- α-quartz SiO2 (space group P3221): GGA-PBEsol direction-averaged optical dielectric constant 2.481, orientationally averaged refractive index in the long-wavelength limit 1.575, birefringence (ne − no) 0.010 [observed: electronic permittivity = 2.4 (α-quartz), refractive index = 1.544 (quartz, at 589 nm, birefringent), size of the birefringence = 0.009 (quartz (amethyst), single crystal)]
- rock-salt lead selenide(001) surface (space group No. 225), t_film = 18.3 Å: PW91 computed energy band gap 0.84 eV [observed: bulk PbSe (NaCl type, Fm-3m): band gap = 0.26 eV (at L)]